{"formula": "PbSnOF2", "sg": "C2/m", "xc": "r2SCAN+rVV10", "formation enthalpy [eV/atom]": -2.0}
{"formula": "cubic TcRuSi2", "sg": "Fm-3m", "xc": "GGA-PBE", "formation enthalpy [eV/atom]": -0.5}